Simulation summary

Compound & Symmetry & Functional & Remark & ΔE_mix vs. Fm-3m AlN and Fm-3m GaN [meV per atom] \\
\hline
aluminum gallium nitride (AlGaN2) & No. 123 & DFT-PBE & doubtful: it includes the strain energy of another functional's geometry & 40.48 \\